DFT results

crystal & case & functional & remark & result \\
\hline
Ru at the Mo(110)/Ti(0001) coincidence interface & 15:14 surface-cell matching with a 0.4° twist, titanium strained in plane by 1.4% and -0.6%, one interstitial solute per 1.05 nm² at its most stable site & DFT (r2SCAN) & not checked against measurements; an idealized interface, with no sites tried inside the Ti; the partner has distorted; may depend strongly on the coverage & segregation energy from a substitutional site in bulk Mo (negative if bound) -2.52 eV \\
Sn at the coincidence interface of Mo(110) with two sheets of graphene & one solute atom per 1.12 nm², matched at 16:22 surface cells, rotated by 6.2°, graphene strained by -0.1% and -2.6% & rev-vdW-DF2 & not checked against measurements; an idealized interface, with no sites tried inside the graphene & segregation energy from a substitutional site in bulk Mo (negative if bound) (most stable site) -1.63 eV \\
Ni-doped Σ11 (332)[1$\bar{1}$0] symmetric tilt grain boundary in bcc Mo & solute swapped for a Mo atom 1.9 Å from the plane of the boundary, one per 0.93 nm² of boundary area & DFT (r2SCAN) & this method missed its lab check & segregation energy from a substitutional site in bulk Mo (negative if bound) -1.18 eV \\
Ru at the coincidence interface of Mo(110) with Si-terminated 3C-SiC(111) & substituting on the most compressed Mo site, one solute atom per 0.84 nm², matched at 6:5 surface cells, rotated by 19.5°, SiC strained by 2.3% and 0.2% & DFT (r2SCAN) & not checked against measurements; an idealized interface, with no sites tried inside the SiC & segregation energy from a substitutional site in bulk Mo (negative if bound) -0.45 eV \\